DFT results

At the DFT-PBEsol level, tetragonal CdZn2STe2 (space group No. 119) (remark: without LO-TO splitting) shows a top optical phonon of 255 cm-1.
According to hybrid DFT (HSE06), orthorhombic YMoN3 (space group No. 63) has a calculated widest gap near the Fermi level of 1.601 eV and a calculated gap between filled and empty levels of 1.601 eV.
At the vdW-DF-cx level, Cu_{Au}× (11-fold site) in tetragonal Au7CuAl2 (space group No. 139) (30-atom simulation cell) shows a density of states within about 0.4 eV of the Fermi level of 0.310 states/eV per atom.
According to mBEEF, Ta substituting for Ti (site 1 of 3) in Ti5C3Si2 (space group R-3m) (1 in 20) has a density of states within about 0.4 eV of the Fermi level of 0.340 states/eV per atom.
At the hybrid DFT (HSE06) level, the (110) surface of NaPbIrH6 (space group F-43m) (10.4 Å film) shows a distance between the film's outermost nuclei of 9.936 Å and a shortest distance between two atoms of 1.641 Å.
At the hybrid DFT (HSE06) level, the (110) tetragonal ordered Mg0.5Zn0.5Te surface (space group No. 122) (11.1 Å thick) shows a mean distance to the nearest neighbour of 2.659 Å, a distance between the film's outermost nuclei of 9.415 Å and a shortest distance between two atoms of 2.584 Å.
According to HSE03, P_{N} in tetragonal FeCo2InN (space group No. 123) (1 of 6 replaced) has a net spin moment of the cell of 26.68 μB and a largest spin moment on one atom of 2.527 μB.
According to rev-vdW-DF2, Lu substituting for Y in Y2CuO4 (space group Cmce) (1 in 8) has a density of states within about 0.4 eV of the Fermi level of 0.143 states/eV per atom.
According to DFT-PBEsol, monoclinic AlBN2 (space group No. 7) has an energy of formation of -1.17 eV/atom.
At the DFT-PBEsol level, the (100) monoclinic Co2Pd2Ni5 surface (space group No. 12) (15.4 Å thick) shows a net moment of 0.88 μB/atom.
According to SG4, the (10-10) hexagonal MgScGa surface (space group No. 189) (12.0 Å thick) has a calculated band gap of 0.00 eV.
According to HISS, the (110) α-iron disilicide surface (7.6 Å thick) has a calculated band gap of 0.00 eV. Experimentally, bulk FeSi2 (orthorhombic β, Cmce) has a band gap of 0.85 eV (298 K, direct).
According to mBEEF, Ti2CuNiAl10 (space group Pm) has a calculated band gap of 0.00 eV.
According to SevenNet-0 (machine-learned potential), the (010) monoclinic CsPdTe surface (space group No. 12) (4.6 Å thick) has a surface energy of 0.42 J/m2.
At the DFT (r2SCAN) level, the (110) tetragonal Sc3BiTe2 surface (space group No. 139) (11.7 Å thick) shows a surface energy of 0.34 J/m2.
At the DFT (r2SCAN) level, Cu substituting for Ag in Mg4Pt2Ag (space group R-3m) (1 in 4) shows a lattice constant a of 4.495 Å, a lattice constant c of 21.38 Å, a mean distance from the doped site to its 14 nearest neighbours of 2.905 Å and a change in volume per atom of -1.004 %.
At the r2SCAN-L level, Mg3Cu8Zn (space group Cm) shows a density of states within about 0.4 eV of the Fermi level of 0.371 states/eV per atom.
According to PBEsol+DMFT, the (100) tetragonal WFePt2 surface (space group No. 139) (5.7 Å thick) has a calculated band gap of 0.00 eV.
According to DFT-PBEsol, orthorhombic Zr3MoSi2 (space group No. 26) has a lattice constant a of 3.468 Å, a lattice constant b of 8.998 Å and a lattice constant c of 6.906 Å.
According to hybrid DFT (HSE06), Bi_{Te} in monoclinic Cd3SSeTe (space group No. 9) (1 of 6 replaced) (remark: doubtful: it includes the strain energy of another functional's geometry) has a substitution energy of 2.30 eV.
According to r2SCAN+D3(BJ), Cl_{i}× in rhombohedral K2TlSbCl6 (space group No. 146) (relative to the pure elements, supercell of 30 atoms) has a defect formation energy of -0.31 eV.
At the DFT (r2SCAN) level, S_{O} in cubic aluminum vanadate (space group No. 216) (1 of 16 replaced) shows a calculated widest gap near the Fermi level of 2.692 eV and a calculated gap between filled and empty levels of 2.692 eV.
At the PET-OMAD-S (machine-learned potential) level, monoclinic Ti2Mo3 (space group No. 12) shows an energy of formation of -0.09 eV/atom.
According to DFT (r2SCAN), the (101) tetragonal Ti2Co2Pd surface (space group No. 127) (9.3 Å thick) has a calculated band gap of 0.00 eV.